r2SCAN+rVV10 gives a free-standing (110) film of 3 cation layers cut from monoclinic (P21/c) Hf0.5Zr0.5O2 (Hf and Zr in alternate planes, bare) (remark: not checked against measurements; it may have no barrier to the lower form; only metastable) a mean bond length of oxygen with 2 cation neighbours on the face of higher vacuum level E_vac of 2.00 Å, a mean Bader charge qB of oxygen with 2 cation neighbours at the face where the vacuum level is higher of -1.25 e, a mean bond length of oxygen with 3 cation neighbours on the face of higher vacuum level E_vac of 2.13 Å and a mean Bader charge qB of oxygen with 3 cation neighbours at the face where the vacuum level is higher of -1.31 e.